r2SCAN meta-GGA gives tetragonal Nb$_2$Sc (space group I4/mmm) a computed band gap of 0.00 eV.